{"compound": "CaPt2GaSi", "space_group": "P4/nmm", "system": "(100) surface, 8.3 Å film", "method": "rev-vdW-DF2", "remark": "doubtful: it includes the strain energy of another functional's geometry", "surface formation energy [J/m²]": 1.21}
{"compound": "Ta2MoWS3Se5", "space_group": "Cm", "method": "rev-vdW-DF2", "DOS near EF (about ±0.4 eV) [states/eV per atom]": 0.385, "ΔE_mix vs. Cm Ta₂Mo₂S₃Se₅ and Cm Ta₂W₂S₃Se₅ [meV atom⁻¹]": -0.332}
{"compound": "Mn₂Hf(101̄0) surface", "space_group": "P6₃/mmc", "system": "12.6-Å-thick slab", "method": "GGA-PBEsol", "DOS near EF (about ±0.2 eV) [states/eV per atom]": 1.281, "electron spin polarization in an energy window around EF [%]": 17.67, "largest local spin magnetic moment μ_spin [μ_B]": 3.024}
{"compound": "SnAg₂Se₃", "space_group": "Cmc2₁", "method": "GGA-PBEsol", "heat of formation [eV/atom]": -0.18}
{"compound": "K₂AsOF₅", "space_group": "I4mm", "method": "HSE06", "V/N [Å³ per atom]": 16.1}
{"compound": "NiRhScSi₃", "space_group": "C2/m", "system": "Ga_Si defect (3-fold site), sublattice concentration 1/24", "method": "r²SCAN+rVV10", "substitution energy E_sub [eV]": 0.20}
{"compound": "In₄Au₆Pd₅Cu", "space_group": "Fmmm", "method": "r²SCAN", "remark": "doubtful", "DOS near EF (about ±0.4 eV) [states/eV per atom]": 0.349, "ΔE_mix vs. Pmmm Pd₃Au₃In₂ and Pmmm Cu₃Au₃In₂ [meV atom⁻¹]": 3.703}
{"compound": "ordered InAs₀.₅Sb₀.₅", "space_group": "P1", "system": "Cd_In defect (site 2 of 4), sublattice concentration 1/16", "method": "r²SCAN", "computed electronic gap between occupied and empty levels [eV]": 0.000}
{"compound": "Ta₂MnS₆", "space_group": "C2/m", "method": "SOGGA", "computed Eg [eV]": 0.00}
{"compound": "WTi₂Si₂", "space_group": "P4/mbm", "method": "GGA-PBEsol", "remark": "without LO-TO splitting", "highest phonon wavenumber at q = 0 (without LO–TO splitting) [1/cm]": 495}
{"compound": "CdBeSe₂(100) surface", "space_group": "Pmn2₁", "system": "11.7-Å-thick slab", "method": "WC", "computed Eg [eV]": 2.02}
{"compound": "germanium ditelluride(001) surface", "space_group": "C2/c", "system": "14.4-Å-thick slab", "measured": "GeTe2 (phase not stated): optical gap = 0.7 eV (film, crystallised by annealing at 200 C, 100 nm thick, Tauc plot)", "method": "GGA-PBEsol", "computed Eg [eV]": 0.17}
{"compound": "Ni₂InBiO₆", "space_group": "R3", "system": "Mg_Bi defect, sublattice concentration 1/4", "method": "PBEsol+DMFT", "maximum PM-phase persistent d-shell moment [μ_B]": 1.656, "instantaneous d-shell moment (maximum over sites) [μ_B]": 1.787}
{"compound": "CuGa5", "space_group": "I4/mcm", "system": "neutral Ga vacancy (10-fold site), 24-atom cell", "method": "TM", "remark": "doubtful", "DOS near EF (about ±0.4 eV) [states/eV per atom]": 0.282}
{"compound": "Zn₂Ba₂PAsO(010) surface", "space_group": "Cm", "system": "6.1-Å-thick slab", "method": "GGA-PBEsol", "surface formation energy [J/m²]": 0.84}
{"compound": "Ca2Ni4AlSi3", "space_group": "C222", "system": "Ge substituting for Si (4-fold site), 1 in 9", "method": "HISS", "remark": "doubtful: it relaxed to a cell whose proportions differ from the given one's by over 8%", "DOS near EF (about ±0.4 eV) [states/eV per atom]": 0.389}
{"compound": "Ba₂SbSnP(010) surface", "space_group": "P2₁/m", "system": "4.6-Å-thick slab", "method": "HSE06", "mean NN distance [Å]": 2.781, "z_max − z_min of the slab's atomic positions [Å]": 3.155, "minimum nearest-neighbour distance [Å]": 2.452}
{"compound": "Pt3Al", "space_group": "P4/mbm", "system": "Rh substituting for Pt (site 3 of 3), 1 in 24", "method": "MS-B86bl", "remark": "doubtful: it includes the strain energy of another functional's geometry", "substitution energy E_sub [eV]": 0.25}
{"compound": "GaAu", "system": "slab model of the (101̄0) surface, thickness ~10 Å, Pb replacing the outermost Ga atoms", "method": "HSE06", "work function φ [eV]": 3.80}
{"compound": "Hf3Zr3CoSb2", "space_group": "P-62m", "method": "GGA-PBEsol", "elastic stiffness constant C33 [GPa]": 206.6, "elastic stiffness constant C44 [GPa]": 93.05, "Poisson's ratio (Hill)": 0.253}
{"compound": "Ag₂SrGeS₄", "space_group": "Pmn2₁", "method": "r²SCAN", "heat of formation [eV/atom]": -0.86}
{"compound": "Y2Cu2O5", "space_group": "C2/m", "system": "(100) surface, 22.9 Å film", "method": "r²SCAN+D3(BJ)", "DOS near EF (about ±0.2 eV) [states/eV per atom]": 0.287}
{"compound": "La2Cu3PtGe4", "space_group": "P-4m2", "system": "neutral La vacancy, 30-atom cell, from the pure elements", "method": "r²SCAN", "formation enthalpy [eV]": 4.83}
{"compound": "Pd₂CaPAs", "space_group": "I4mm", "method": "r²SCAN", "heat of formation [eV/atom]": -0.86}
{"compound": "rhombohedral LaGaO3", "space_group": "R-3c", "system": "Te substituting for Ga, 1 in 6", "method": "GGA-PBEsol", "total spin magnetic moment of the cell [μ_B]": 0.921, "largest local spin magnetic moment μ_spin [μ_B]": 0.262}
{"compound": "copper aluminum diselenide", "space_group": "P4₂/m", "system": "Zn_Cu defect, sublattice concentration 1/8", "method": "MACE-MPA-0 (machine-learned potential)", "remark": "doubtful: the cell's symmetry or starting geometry may have kept it from a lower structure", "substitution energy E_sub [eV]": 0.05}
{"compound": "Ag₂SrLi₂P₂(101̄1) surface", "space_group": "R3̄m", "system": "11.0-Å-thick slab", "method": "rev-vdW-DF2", "remark": "doubtful: it includes the strain energy of another functional's geometry", "surface formation energy [J/m²]": 1.18}
{"compound": "ZrCo2Al", "space_group": "Fm-3m", "system": "(110) surface, 10.6 Å film", "method": "LDA", "largest local spin magnetic moment μ_spin [μ_B]": 0.000}
{"compound": "MnCr₅Si₂", "space_group": "P4̄m2", "system": "neutral V_Cr defect (site 1 of 2), 32-site supercell, all Δμ = 0 relative to the elemental phases", "method": "r²SCAN+rVV10", "remark": "doubtful", "formation enthalpy [eV]": 1.37}
{"compound": "InScO(101̄1) surface", "space_group": "R3̄m", "system": "8.9-Å-thick slab", "method": "GGA-PBEsol", "surface formation energy [J/m²]": 0.85}
{"compound": "W₄TaN₅", "space_group": "Cm", "system": "neutral Oᵢ defect, 30-site supercell, all Δμ = 0 relative to the elemental phases", "method": "BLYP", "remark": "doubtful: it includes the strain energy of another functional's geometry", "formation enthalpy [eV]": 4.55}
{"compound": "A15 niobium-tin", "space_group": "Pm3̄n", "system": "Pt_Sn defect, sublattice concentration 1/8", "method": "r²SCAN+D3(BJ)", "substitution energy E_sub [eV]": -0.64}